At the PBEsol level, monoclinic Au2AgPd5In2 (Pm, monoclinic) shows an energy of formation of -0.2 eV/atom.